DFT results

| compound | case | method | remark | result |
|---|---|---|---|---|
| gas-phase ion-pair formation e⁻ + SiCl2(NHMe2) → SiCl2⁻ + HNMe2⁺ + e⁻ | - | PBE0-D3(BJ)//ωB97X-D3(BJ) | not checked against measurements | thermochemical threshold energy at 0 K 7.99 eV |
| BCl3 adsorbed on bare rutile-phase SnO2(110) | non-dissociative adsorption, θ = 0.78 nm⁻² | ωB97M-V//r2SCAN+rVV10 | not checked against measurements; depends on the slab's thickness; at best metastable, as a reacted form is lower in r2SCAN+rVV10 | adsorption energy (negative if bound) -1.20 eV |